First-principles data

optB86b-vdW on r2SCAN geometries predicts that dissolved Be in MoP (P-6m2) (rich limits set by the pure elements or spontaneous vacancies, ignoring other compounds) (remark: the same calculation in r2SCAN missed its lab check) has an equilibrium activation energy Q for diffusion via P vacancies in the Mo-rich limit, measured from its lowest-energy site of 3.86 eV and an equilibrium activation energy for diffusion by the P vacancy mechanism, relative to its most stable site (P-rich limit) of 5.51 eV.